Crystal	Space group	Functional	Cell volume per atom [Å3/atom]
H1 Mg1 Sn1 Y1	No. 187	r²SCAN	19
As1 Ga2 Li1 Se2	No. 119	HSE	23
Cu1 Na2 O4 Ta1	No. 13	r²SCAN	13
Cs1 F6 Ga1 K1 Li1	No. 131	r²SCAN	14
Fr1 O6 Ta1 U1	No. 91	r²SCAN	18
Cd1 Se2 Sn1	No. 166	GGA-PBEsol	24
H5 La1 Rh1	No. 71	r2SCAN+rVV10	10
Ca4 Ge1 N4	No. 14	r²SCAN	15